Simulation summary

[r2SCAN+U+rVV10] CaMn2O4 marokite: largest atomic moment = 3.29 μB, magnetisation = 0.00 T, lead of parallel spins over the best other order = -35 meV per magnetic atom; vs measured: ordered moment = 3.6 μB (orthorhombic, for Mn, 4.2 K)
[r2SCAN] Li2Sr4Mg6N7 in P3m1, trigonal: net magnetic moment = 0.00 μB/atom